First-principles data

crystal; space group; functional; remark; result
Cd2HgS2Se; Imm2; r²SCAN+D3(BJ); -; directional harmonic mean hole mass ⟨1/mh*⟩⁻¹ 0.224 m0
K2MnH6; Fm-3m; HSE06; doubtful; directional harmonic mean hole mass ⟨1/mh*⟩⁻¹ 2.909 m0
AgGaSSe; Pc; HSE06; -; "directional harmonic mean hole mass ⟨1/mh*⟩⁻¹ 0.439 m0; mixing energy relative to AgGaS2 and AgGaSe2 in the Pna21 structure 4.519 meV/atom"
AuCsPRb; Ama2; r2SCAN; -; "directional harmonic mean hole mass ⟨1/mh*⟩⁻¹ 1.397 m0; arithmetic mean of the Voigt and Reuss shear moduli 6.63 GPa; VRH Young's modulus 17.93 GPa; isotropic Poisson ratio (VRH) 0.352; longitudinal sound speed in the polycrystalline material 2.290 km s⁻¹; isotropic aggregate VS 1.095 km s⁻¹"
BaCaO8Y4; F-43m; mBJ; -; directional harmonic mean hole mass ⟨1/mh*⟩⁻¹ 2.086 m0
Br5Cs2MoO; I4mm; r2SCAN; -; "directional harmonic mean hole mass ⟨1/mh*⟩⁻¹ 2.434 m0; maximum site-projected spin moment 0.475 μ_B"
Bi4S2Se3Te; Cm; LDA; -; directional harmonic mean hole mass ⟨1/mh*⟩⁻¹ 0.303 m0
Pb2TiSnO6; I4mm; LDA; -; directional harmonic mean hole mass ⟨1/mh*⟩⁻¹ 0.575 m0